{"compound": "SnTiS₂Se₂", "space_group": "P3m1", "system": "-0.5% biaxial strain in the (0001) plane", "method": "rVV10", "lattice constant a [Å]": 3.669, "lattice constant c [Å]": 11.95, "density [g/cm³]": 4.634, "mean distance to the nearest neighbour [Å]": 2.582, "shortest distance from Ti to its first shell of neighbours [Å]": 2.467, "longest distance from Ti to its first shell of neighbours [Å]": 2.636}